Calculated properties

Formula	Symmetry	Method	Remark	Energy of formation [eV/atom]	observed
monoclinic InSe	-	r2SCAN	doubtful: it includes the strain energy of another functional's geometry	-0.6	InSe (phase not stated): formation enthalpy = -28 kcal/mol (298 K)
hexagonal ordered In₀.₅Ga₀.₅Te	P6̄m2	PBE+D3(BJ)	-	-0.3	-
Nb4ZrSe9Te	P3m1	PBE+D3(BJ)	-	-0.9	-
trigonal ordered In₀.₅Ga₀.₅Se	P3̄m1	LDA	-	-0.5	-
trigonal Cu₂ScAlO₄	P3̄m1	PW91	-	-2.2	-
orthorhombic AuBS₂	Pmc2₁	PET-MAD-S 1.6 (machine-learned potential)	doubtful: it includes the strain energy of another functional's geometry	-0.1	-
tetragonal SnTi₃S₈	P4̄	BLYP	doubtful: it relaxed to a cell whose proportions differ from the given one's by over 8%	-1.0	-
monoclinic PtNiGeSi	Pm	LDA	doubtful: it includes the strain energy of another functional's geometry	-0.5	-
hexagonal Sc₂InGaO₆	P6̄m2	r2SCAN	-	-2.8	-
trigonal Y₂Bi₂SbCl	P3m1	r2SCAN+D3(BJ)	-	-0.7	-
rhombohedral Zn₇Se₂Te₅	R3m	PBE	-	-0.5	-
orthorhombic BaPbZrSnO₆	Pmm2	SevenNet-l3i5 (machine-learned potential)	-	-2.3	-
Sb2Ga3N5	R3m	PBEsol	doubtful	0.0	-
tetragonal SrPbGe₂O₆	P4/mmm	LAK	doubtful: it includes the strain energy of another functional's geometry	-2.0	-
trigonal PtIrNi₂Si₂	P3m1	PET-OMat-S (machine-learned potential)	-	-0.5	-
K2AgF4	I4/mmm	PET-MAD-S 1.6 (machine-learned potential)	-	-2.3	-